Simulation summary

r2SCAN predicts that an O atom (bonded to 1 In, 1 Ga and 1 Zn; 3.72 Å from the defect) at an O vacancy (charge 0; the missing O was bonded to 1 In, 1 Ga and 2 Zn; nearest metals Ga at 1.5 Å, Zn at 1.8 Å, In at 2.3 Å, Zn at 2.6 Å and Ga at 3.4 Å) in InGaZnO$_4$ quenched into the amorphous state at 270 K ps⁻¹ (remark: not checked against measurements; a learned potential made the glass; the structure isn't a minimum in HSE06; includes a lasting rearrangement of the glass; with the core hole its sign may differ) has an initial-state O 1s binding-energy shift (relative to its element's mean in the defect-free film) of -0.54 eV and an initial-state O 1s binding-energy shift (relative to the same atom without the defect) of -0.02 eV.